DFT results

When a neutral Mg vacancy (next to 4 Al and 8 Mg) in ordered Mg3In0.5Al0.5 in No. 123 (32-atom simulation cell) is calculated with HLE17, the density of states within about 0.4 eV of the Fermi level is 0.429 states/eV per atom.
When Sr2RhPtN in No. 123 is calculated with DFT (LDA), the density of states within about 0.4 eV of the Fermi level is 0.430 states/eV per atom.
When Pd-site Au (next to 8 Fe and 4 Pd) in Mn3Fe2Pd2Ni3 in No. 99 (12.5% Au doping) is calculated with DFT (r2SCAN), the density of states within about 0.4 eV of the Fermi level is 0.543 states/eV per atom, the spin polarisation near the Fermi level is -49.33 %, the net spin moment of the cell is 83.82 μB and the largest spin moment on one atom is 3.956 μB.
We ran BEEF-vdW on a neutral Sr vacancy in SrPd2Ga3 in No. 191 (36-atom simulation cell) and found that its density of states within about 0.4 eV of the Fermi level is 0.496 states/eV per atom.
We ran HSEsol on N-site F (site 6 of 6) in Hf4Zr3CN6 in No. 8 (1 in every 18 substituted) and found that its density of states within about 0.4 eV of the Fermi level is 0.259 states/eV per atom.
We ran N12 on As substituting for Si in Ba3Ge2Si2 in Immm (1 in 10) and found that its density of states within about 0.4 eV of the Fermi level is 0.599 states/eV per atom.
When HfTaNb2Ni4Si8 in I4mm is calculated with DFT-PBEsol, the density of states within about 0.4 eV of the Fermi level is 0.582 states/eV per atom, the spin polarisation near the Fermi level is -1.52 %, the largest spin moment on one atom is 0.078 μB and the energy of mixing from HfNbNi2Si4 and TaNbNi2Si4 in the P4mm structure is 1.902 meV/atom.
We ran r2SCAN-L on Pd-site Cd (next to 3 Ag and 9 Pd) in Pd6Ag2Cu3 in No. 166 (16.7% Cd doping) and found that its density of states within about 0.4 eV of the Fermi level is 0.565 states/eV per atom.
We ran r2SCAN+rVV10 on a neutral Co vacancy (site 2 of 3) in Ru2RhCo3Al6 in No. 6 (36-atom simulation cell) and found that its density of states within about 0.4 eV of the Fermi level is 0.351 states/eV per atom.
We ran DFT (r2SCAN) on Ti-site vanadium in Heusler TiCu2Al (1 in every 8 substituted) and found that its density of states within about 0.4 eV of the Fermi level is 0.434 states/eV per atom, its spin polarisation near the Fermi level is 14.50 %, its net spin moment of the cell is 1.995 μB and its largest spin moment on one atom is 2.108 μB.
We ran DFT-PBEsol on a neutral Y vacancy (site 1 of 2) in Y3MoC3 in No. 63 (28-atom simulation cell) and found that its density of states within about 0.4 eV of the Fermi level is 0.279 states/eV per atom.
We ran DFT (r2SCAN) on Li substituting for Mg in MgIn2 in C2/c (1 in 8) and found that its density of states within about 0.4 eV of the Fermi level is 0.375 states/eV per atom.
We ran optB88-vdW on a neutral Pt interstitial in CaPtGe in P31m (27-atom cell) and found that its density of states within about 0.4 eV of the Fermi level is 0.370 states/eV per atom.
When Nb-site Ta (next to 6 Nb and 2 Ti) in TiNb8 in No. 139 (1 in every 24 substituted) is calculated with hybrid DFT (HSE06), the density of states within about 0.4 eV of the Fermi level is 1.172 states/eV per atom.
We ran DFT-PBEsol on a neutral Ga vacancy (4-fold site) in Ca3Ga4Al2 in C2/m (27-atom cell) and found that its density of states within about 0.4 eV of the Fermi level is 0.390 states/eV per atom.
We ran PBEsol+SOC on vanadium-site Ga in VSnS2Se2 in No. 164 (1 in every 4 substituted) and found that its density of states within about 0.4 eV of the Fermi level is 0.400 states/eV per atom, its net spin moment of the cell is 2.083 μB, its largest spin moment on one atom is 0.896 μB and its largest orbital moment on one atom, in size is 0.017 μB.
When ordered Hf0.75Ti0.25TaSi in No. 38 is calculated with DFT-PBEsol, the density of states within about 0.4 eV of the Fermi level is 0.504 states/eV per atom and the energy of mixing from TiTaSi and HfTaSi in the I4/mmm structure is 9.324 meV/atom.
We ran SG4 on Pd5In6 in No. 12 and found that its density of states within about 0.4 eV of the Fermi level is 0.354 states/eV per atom.
When IrRu8 in No. 12 is calculated with DFT-PBEsol, the density of states within about 0.4 eV of the Fermi level is 0.999 states/eV per atom.
When S-site Sb (site 3 of 5) in ordered SnS1.25Se0.25Te0.5 in No. 6 (1 in every 10 substituted) is calculated with r2SCAN+D3(BJ), the density of states within about 0.4 eV of the Fermi level is 0.227 states/eV per atom.
We ran DFT (LDA) on neutral Ru on the Hf site in HfRuRhIn in No. 216 (32-atom simulation cell) (remark: doubtful: the average over energy may be far from the value at the Fermi level itself, and can even change the other way) and found that its density of states within about 0.4 eV of the Fermi level is 0.437 states/eV per atom.
We ran SOGGA on a neutral Pt vacancy (site 2 of 2) in Ru5Pt3 in No. 35 (32-atom simulation cell) and found that its density of states within about 0.4 eV of the Fermi level is 1.170 states/eV per atom.
When a neutral Mg vacancy in MgYSn2 in No. 121 (32-atom simulation cell) is calculated with DFT (LDA), the density of states within about 0.4 eV of the Fermi level is 0.369 states/eV per atom.
When a neutral Zn vacancy (5-fold site) in Sr2Zn3Ga4Si in P-4m2 (30-atom cell) is calculated with r2SCAN+rVV10, the density of states within about 0.4 eV of the Fermi level is 0.329 states/eV per atom.